| Formula | Case | Theory | Remark | Result |
|---|---|---|---|---|
| low-density non-crystalline InGaZnO4 (mass density 5.24 g/cm³) | In atom (bonded to 6 O; to 5 O without the defect; 2.78 Å from the defect) at interstitial H (charge -1; as a hydroxyl; nearest metals Ga at 2.5 Å, In at 2.6 Å, In at 2.8 Å, In at 2.8 Å and In at 3.1 Å) | HSE06 on r2SCAN geometries | such values missed their lab check, which had only other elements; a learned potential made the glass; metals trap two of the electrons, and in HSE06 such forms are almost never as stable as charge +1 | ¹¹⁵In nuclear quadrupole coupling constant (C_Q) 236 MHz |
| non-crystalline In2O3 | In atom (bonded to 5 O at 2.06 to 2.20 Å), defect-free quenched configuration #4 | r2SCAN meta-GGA | such values missed their lab check, which had only other elements; a learned potential made the glass | ¹¹⁵In nuclear quadrupole coupling constant (C_Q) -69 MHz; η (EFG) 0.74 |
| amorphous In-Zn mixed oxide with a molar In-to-Zn ratio of 5:1 | In atom (bonded to 6 O; 3.23 Å from the defect) at interstitial H (charge +1; as a hydroxyl; nearest metals In at 2.6 Å, In at 2.7 Å, In at 2.9 Å, In at 3.0 Å and In at 3.2 Å) | HSE06 on r2SCAN geometries | such values missed their lab check, which had only other elements; a learned potential made the glass; the sign means little, as η is near 1 | ¹¹⁵In nuclear quadrupole coupling constant (C_Q) 191 MHz |
| In-Ga-Zn oxide (amorphous, 4:1:1 metal atomic ratio) | In atom (bonded to 6 O; 3.21 Å from the defect) at an O vacancy holding two H (charge +2; as one H on metal and a hydroxyl; the missing O was bonded to 4 In; nearest metals In at 2.1 Å, In at 2.2 Å, In at 2.3 Å, In at 2.7 Å and In at 3.6 Å) | r2SCAN meta-GGA | such values missed their lab check, which had only other elements; a learned potential made the glass; includes a lasting rearrangement of the glass; the sign means little, as η is near 1 | ¹¹⁵In nuclear quadrupole coupling constant (C_Q) 162 MHz; η (EFG) 0.94 |
| In-Ga-Zn oxide (amorphous, 2:1:2 metal atomic ratio) | In atom (bonded to 5 O at 2.12 to 2.25 Å), defect-free quenched configuration #2 | r2SCAN meta-GGA | such values missed their lab check, which had only other elements; a learned potential made the glass | ¹¹⁵In nuclear quadrupole coupling constant (C_Q) -179 MHz; η (EFG) 0.71 |
| In-Ga-Zn oxide (amorphous, 2:1:1 metal atomic ratio) | In atom (bonded to 5 O; 3.57 Å from the defect) at an O vacancy (charge 0; the missing O was bonded to 3 In and 1 Ga; nearest metals In at 1.8 Å, Ga at 1.9 Å, In at 2.6 Å, In at 3.4 Å and In at 3.6 Å) | HSE06 on r2SCAN geometries | such values missed their lab check, which had only other elements; a learned potential made the glass; the sign means little, as η is near 1 | ¹¹⁵In nuclear quadrupole coupling constant (C_Q) -188 MHz |
| amorphous In-Ga mixed oxide with a molar In-to-Ga ratio of 3:1 | In atom (bonded to 4 O; to 5 O without the defect; 2.52 Å from the defect) at an O vacancy (charge +2; the missing O was bonded to 4 In; nearest metals In at 2.4 Å, In at 2.5 Å, In at 2.6 Å, In at 3.1 Å and In at 3.2 Å) | r2SCAN meta-GGA | such values missed their lab check, which had only other elements; a learned potential made the glass; includes a lasting rearrangement of the glass | ¹¹⁵In nuclear quadrupole coupling constant (C_Q) -178 MHz; η (EFG) 0.62 |
| In-Ga-Zn oxide (amorphous, 10:1:1 metal atomic ratio) | In atom (bonded to 6 O; 3.91 Å from the defect) at interstitial H (charge +1; as a hydroxyl; nearest metals In at 2.5 Å, In at 2.7 Å, Ga at 2.7 Å, In at 2.8 Å and In at 2.9 Å) | r2SCAN meta-GGA | such values missed their lab check, which had only other elements; a learned potential made the glass; includes a lasting rearrangement of the glass | ¹¹⁵In nuclear quadrupole coupling constant (C_Q) 141 MHz; η (EFG) 0.83 |
| In-Ga-Zn oxide (amorphous, 3:1:2 metal atomic ratio) | In atom (bonded to 6 O; 3.51 Å from the defect) at an O vacancy holding one H (charge +1; as H on metal; the missing O was bonded to 3 In and 1 Zn; nearest metals Zn at 1.8 Å, In at 2.1 Å, In at 2.5 Å, In at 2.6 Å and Zn at 3.6 Å) | HSE06 on r2SCAN geometries | such values missed their lab check, which had only other elements; a learned potential made the glass | ¹¹⁵In nuclear quadrupole coupling constant (C_Q) -85 MHz |
| amorphous In-Ga mixed oxide with a molar In-to-Ga ratio of 1:1 | In atom (bonded to 5 O at 2.04 to 2.21 Å), defect-free quenched configuration #1 | r2SCAN meta-GGA | such values missed their lab check, which had only other elements; a learned potential made the glass | ¹¹⁵In nuclear quadrupole coupling constant (C_Q) -150 MHz; η (EFG) 0.52 |
| In-Ga-Zn oxide (amorphous, 5:1:3 metal atomic ratio) | In atom (bonded to 6 O; to 5 O without the defect; 2.52 Å from the defect) at interstitial H (charge +1; as a hydroxyl; nearest metals Zn at 2.4 Å, In at 2.5 Å, In at 2.8 Å, In at 3.0 Å and In at 3.1 Å) | r2SCAN meta-GGA | such values missed their lab check, which had only other elements; a learned potential made the glass | ¹¹⁵In nuclear quadrupole coupling constant (C_Q) -121 MHz; η (EFG) 0.58 |
| In-Ga-Zn oxide (amorphous, 2:2:1 metal atomic ratio) | In atom (bonded to 5 O at 2.06 to 2.28 Å), defect-free quenched configuration #3 | LAK on r2SCAN geometries | such values missed their lab check, which had only other elements; a learned potential made the glass | ¹¹⁵In nuclear quadrupole coupling constant (C_Q) -176 MHz |
| In-Ga-Zn oxide (amorphous, 2:1:3 metal atomic ratio) | In atom (bonded to 5 O; 3.82 Å from the defect) at interstitial H (charge +1; as a hydroxyl; nearest metals Zn at 2.4 Å, Zn at 2.4 Å, In at 2.7 Å, In at 2.8 Å and In at 2.8 Å) | LAK on r2SCAN geometries | such values missed their lab check, which had only other elements; a learned potential made the glass | ¹¹⁵In nuclear quadrupole coupling constant (C_Q) -307 MHz |
| amorphous In-Zn mixed oxide with a molar In-to-Zn ratio of 1:3 | In atom (bonded to 6 O; to 5 O without the defect; 2.72 Å from the defect) at an O vacancy (charge +2; the missing O was bonded to 2 In and 1 Zn; nearest metals In at 2.3 Å, Zn at 2.3 Å, In at 2.7 Å, Zn at 2.8 Å and Zn at 2.9 Å) | HSE06 on r2SCAN geometries | such values missed their lab check, which had only other elements; a learned potential made the glass; the sign means little, as η is near 1 | ¹¹⁵In nuclear quadrupole coupling constant (C_Q) 275 MHz |
| amorphous In-Ga-Zn oxide (In:Ga:Zn = 4:2:3) | In atom (neighbours O at 2.09, 2.18, 2.22, 2.27 and 2.43 Å; H at 1.80 Å; nearest metal In at 3.08 Å; 1.8 Å from the defect) at an O vacancy holding two H (charge +2; as one H on metal and a hydroxyl; the missing O was bonded to 3 In; nearest metals In at 2.1 Å, In at 2.5 Å, Zn at 2.8 Å, In at 2.9 Å and Zn at 3.4 Å) | HSE06 on r2SCAN geometries | such values missed their lab check, which had only other elements; a learned potential made the glass | ¹¹⁵In nuclear quadrupole coupling constant (C_Q) 361 MHz; η (EFG) 0.19 |
| In-Ga-Zn oxide (amorphous, 1:3:2 metal atomic ratio) | In atom (bonded to 5 O at 2.08 to 2.20 Å), defect-free quenched configuration #5 | r2SCAN with semicore states | such values missed their lab check, which had only other elements; a learned potential made the glass | ¹¹⁵In nuclear quadrupole coupling constant (C_Q) -129 MHz |